Computed values

- Co2GeS4 (space group Fd-3m): DFT-r2SCAN volume-normalized absorption cross section of a small nanosphere in water (400–700 nm) 16 μm²/μm³, volume-normalized absorption cross section of a small nanosphere in water (700–1350 nm) 9.3 μm²/μm³
- BaFeRhP2 (space group I-4m2): DFT-r2SCAN first-neighbor distance r(Fe–P) 2.31 Å, first-neighbor distance r(Rh–P) 2.31 Å, first-neighbor distance r(Ba–P) 3.42 Å
- Sc8RuCu2 (space group C2/m): DFT-r2SCAN product of resistivity and electron mean free path along the least favourable axis 82.3 ×10⁻¹⁶ Ω m²
- TlPaBr6 (space group C2/m): r2SCAN+rVV10 mean atomic volume 36.6 A^3/atom
- SrBi2Ta2O9 (space group Cmc2_1): r2SCAN+rVV10 shifted to the HSE06 gap refractive index along the a axis at 589 nm 2.15, RI at 589 nm (along b) 2.11, refractive index at 589 nm for light polarized along c 2.14; vs experimental value: SrBi2Ta2O9 (Cmc21): refractive index 2.25 (film, at 1064 nm)
- Y2ScN3 (space group P-3m1): r2SCAN shifted to the HSE06 gap refractive index at 589 nm (E ⊥ c) 3.26, refractive index at 589 nm for light polarized along c 3.23
- Tl2Mn(SO4)2·6H2O (space group P2_1/c): r2SCAN+U+rVV10 saturation magnetization 0.17 T
- Mg2Zr5O12 (space group P-1): DFT-r2SCAN number of electrons in occupied 4d states per Zr atom 1.7, occupied Zr 4d band center relative to the valence band maximum -3.04 eV, number of electrons in occupied 2p states per O atom 5.0, occupied O 2p band center relative to the valence band maximum -2.01 eV
- Y2Au5Al8Si2 (space group Cmmm): DFT-r2SCAN Fermi-level DOS including spin-orbit effects 0.32 per eV per atom
- AgCu3Ni4O12 (space group Im-3): r2SCAN+U first-neighbor distance r(Cu–O) 1.84 Å, first-neighbor distance r(Ni–O) 1.93 Å, first-neighbor distance r(Ag–O) 2.58 Å
- Mo2CuGa5 (space group P-4m2): DFT-r2SCAN unscreened plasma frequency 1.11 eV, Fermi-surface rms average of vF 2.25 ×10⁵ m/s, resistivity–mean free path product (ρλ) 117 ×10⁻¹⁶ Ω m², minimum plasma energy ħω_p 0.68 eV, largest principal value of ωp 1.66 eV, product of bulk resistivity and mean free path (ρ0λ) along the optimal axis 58.8 ×10⁻¹⁶ Ω m²
- SrSnBi2 (space group P4/mmm): r2SCAN+rVV10 first-neighbor distance r(Sn–Bi) 3.47 Å, first-neighbor distance r(Sr–Bi) 3.47 Å
- PdPtCuAg (space group R3m): DFT-r2SCAN unscreened plasma frequency 6.49 eV, Fermi-surface rms average of vF 7.39 ×10⁵ m/s, resistivity–mean free path product (ρλ) 9.07 ×10⁻¹⁶ Ω m², minimum plasma energy ħω_p 5.05 eV, largest principal value of ωp 7.10 eV, product of bulk resistivity and mean free path (ρ0λ) along the optimal axis 7.48 ×10⁻¹⁶ Ω m²
- Cs4GeO4 (space group P-1): DFT-r2SCAN Bader partial charge averaged over Cs sites 0.82 e, Bader partial charge averaged over Ge sites 2.32 e, Bader partial charge averaged over O sites -1.40 e
- Ho2SbO2 (space group I4/mmm): DFT-r2SCAN (remark: 4f levels left out) calculated Eg 0.00 eV
- NiV5(PO4)6 (space group P1): r2SCAN+U site-projected magnetic moment of Ni -1.72 Bohr magnetons
- Na3IrBr6 (space group P2_1/c): r2SCAN+rVV10 average volume of sodium atoms by Bader partitioning 9.7 Å3, average volume of iridium atoms by Bader partitioning 16.5 Å3, average volume of bromine atoms by Bader partitioning 35.1 Å3
- Mn3Pt12In (space group P4/mmm): DFT-r2SCAN product of resistivity and electron mean free path along the least favourable axis 13.9 ×10⁻¹⁶ Ω m², current spin polarization 11 %
- Nb2Pd3 (space group I4/mmm): DFT-r2SCAN optical dielectric constant (real part, 633 nm) -14, imaginary permittivity ε″ at 633 nm 22
- TaNbMoCr (space group F-43m): DFT-r2SCAN Fermi-level DOS including spin-orbit effects 0.76 per eV per atom
- La5Co2Cu (space group I4/mcm): DFT-r2SCAN number of electrons in occupied 3d states per Cu atom 9.7, DOS-weighted average of E − EF over occupied Cu 3d states -2.89 eV
- HgBeS2 (space group P-4m2): DFT-r2SCAN bulk modulus K 75 GPa
- Zn3In2Ga4 (space group Fmmm): DFT-r2SCAN number of electrons in occupied 4s states per Ga atom 1.3, DOS-weighted average of E − EF over occupied Ga 4s states -5.66 eV, number of electrons in occupied 4p states per Ga atom 2.2, DOS-weighted average of E − EF over occupied Ga 4p states -3.98 eV
- RbBa2OsO6 (space group P2_1/c): DFT-r2SCAN magnitude of the Os spin magnetic moment with spin-orbit coupling 0.38 Bohr magnetons, total spin magnetic moment with spin-orbit coupling 0.93 μB per formula unit